First-principles data

We ran HSEsol on Y2Pt3Cu (P63/mmc) and found that its average DOS within approximately ±0.4 eV of the Fermi level is 0.303 states/eV per atom.
We ran PBEsol+DMFT on a freestanding sheet of Hf2NbSnS8 (P2/m) (layer number N = 1) and found that its largest paramagnetic-state d-shell local moment at long times is 0.250 Bohr magnetons, its maximum equal-time d-shell moment is 1.671 Bohr magnetons and its quasiparticle mass enhancement is 1.131.